Calculated properties

[r²SCAN] V3CrMn (Cmcm, no. 63): net magnetization = 0.04 μ_B/atom
[r²SCAN] Y7Mg (Fm-3m): net magnetization = 0.00 μ_B/atom
[r2SCAN+rVV10] Tl3Bi3PaS8 (R-3m, no. 166): net magnetization = 0.00 μ_B/atom
[r2SCAN+rVV10] CsKCuBr4 (P21/m, no. 11): net magnetization = 0.00 μ_B/atom
[r2SCAN+rVV10] K3Ce2VSe6 (C2/m, no. 12): net magnetization = 0.00 μ_B/atom
[r²SCAN] Cr2MnFeAl2 (P4mm, no. 99): net magnetization = 0.00 μ_B/atom
[r2SCAN+rVV10] Ba6TlSb2I3 (C2/m, no. 12): net magnetization = 0.00 μ_B/atom
[r²SCAN] Fe3PdP4 (Pm, no. 6): net magnetization = 0.06 μ_B/atom
[r2SCAN+U] Cu2Mn(AsO4)2 (P-1, no. 2): net magnetization = 0.00 μ_B/atom
[r²SCAN] Sc3Co8Sn (P3m1, no. 156): net magnetization = 0.94 μ_B/atom
[r²SCAN] LaPd2F8 (C2/m, no. 12): net magnetization = 0.00 μ_B/atom
[r²SCAN] Ba2Cu3F10 (C2/m, no. 12): net magnetization = 0.20 μ_B/atom